Calculated properties

Within r²SCAN+rVV10, Hf substituting for Nb in beta-Nb2C [P-31m] (1 in 18) is found to have a substitution energy of -0.01 eV.